DFT results

We ran SG4 on TaN in P-62m (remark: without LO-TO splitting) and found that its highest Γ-point phonon frequency is 707 cm^-1.
When full-Heusler AuBa2Sb is calculated with HSE06 (remark: without LO-TO splitting), the highest Γ-point phonon frequency is 95 cm^-1.